Simulation summary

Calculations on the removal of one fluorine atom from an isolated RuF2Cl2 molecule to leave RuFCl2 with B2GP-PLYP-D3(BJ)//ωB97X-D3(BJ) (remark: not checked against measurements; a ground state's spin is unsure; an electronic state is unsure) yield a bond dissociation energy at 0 K of 3.20 eV.

With CCSD(T)//ωB97X-D3(BJ), we obtain for the gas-phase dissociation AlBr3(NHMe2) → AlBr3 + HNMe2 (remark: not checked against measurements) a bond dissociation energy at 0 K of 1.87 eV.

With PBE0-D3(BJ)//ωB97X-D3(BJ), we obtain for the gas-phase dissociation GaMe2(nBu) → GaMe(nBu) + CH3 (remark: not checked against measurements) a bond dissociation energy at 0 K of 3.12 eV.

Calculations on the removal of one chlorine atom from an isolated SiCl3(NSi2H6) molecule to leave SiCl2(NSi2H6) with ωB97M-V//ωB97X-D3(BJ) (remark: not checked against measurements) yield a bond dissociation energy at 0 K of 4.86 eV.

Calculations on the gas-phase dissociation nPr → C2H4 + CH3 (parent molecule: propyl radical) with CCSD(T)//ωB97X-D3(BJ) (remark: not checked against measurements) yield a bond dissociation energy at 0 K of 0.94 eV.

Calculations on the gas-phase dissociation BMe2Et → BMeEt + CH3 with B2GP-PLYP-D3(BJ)//ωB97X-D3(BJ) (remark: not checked against measurements) yield a bond dissociation energy at 0 K of 4.30 eV.

Calculations on the gas-phase dissociation Ta(vinyl)F4 → TaF4 + C2H3 with r2SCAN-D4//ωB97X-D3(BJ) (remark: not checked against measurements) yield a bond dissociation energy at 0 K of 3.27 eV.

With B2GP-PLYP-D3(BJ)//ωB97X-D3(BJ), we obtain for the gas-phase dissociation PO(OMe)2 → P(OMe)2 + O (remark: not checked against measurements) a bond dissociation energy at 0 K of 5.34 eV.

Calculations on the gas-phase dissociation RuH2(CO) → RuH(CO) + H with ωB97M-V//ωB97X-D3(BJ) (remark: not checked against measurements) yield a bond dissociation energy at 0 K of 2.85 eV.

Calculations on the gas-phase dissociation Me2C=CH2 → CH3C(CH2)2 + H (parent molecule: isobutene) with ωB97M-V//ωB97X-D3(BJ) (remark: not checked against measurements) yield a bond dissociation energy at 0 K of 3.76 eV.

Calculations on the gas-phase dissociation Al(SiH3)Cl2 → AlCl2 + SiH3 with CCSD(T)//ωB97X-D3(BJ) (remark: not checked against measurements) yield a bond dissociation energy at 0 K of 3.04 eV.

With CCSD(T)//ωB97X-D3(BJ), we obtain for the removal of one fluorine atom from an isolated GaHFCl molecule to leave GaHCl (remark: not checked against measurements) a bond dissociation energy at 0 K of 5.53 eV.

With ωB97M-V//ωB97X-D3(BJ), we obtain for the gas-phase dissociation HfBr → Hf + Br (remark: not checked against measurements; includes a large, rough spin-orbit shift; an atom's spin-orbit lowering may be too small) a bond dissociation energy at 0 K of 4.26 eV.

Calculations on the removal of one bromine atom from an isolated MgClBr molecule to leave MgCl with PBE0-D3(BJ)//ωB97X-D3(BJ) (remark: not checked against measurements) yield a bond dissociation energy at 0 K of 4.01 eV.

With PBE0-D3(BJ)//ωB97X-D3(BJ), we obtain for vapor-phase SnH2(AsH3) splitting into neutral SnH2 and AsH3 fragments (remark: not checked against measurements) a bond dissociation energy at 0 K of 0.59 eV.

With ωB97M-V//ωB97X-D3(BJ), we obtain for the gas-phase dissociation ZrCl2(OEt) → ZrCl(OEt) + Cl (remark: not checked against measurements; a ground state's spin is unsure) a bond dissociation energy at 0 K of 5.43 eV.